{"compound": "Cd4Hf3SnO12", "space_group": "P-1", "system": "-3% uniaxial strain along [001]", "method": "DFT (r2SCAN)", "lattice constant a [Å]": 5.534, "lattice constant b [Å]": 5.699, "lattice constant c [Å]": 7.710, "density [g/cm³]": 8.849, "mean distance to the nearest neighbour [Å]": 2.099, "shortest distance from O to its first shell of neighbours [Å]": 2.039}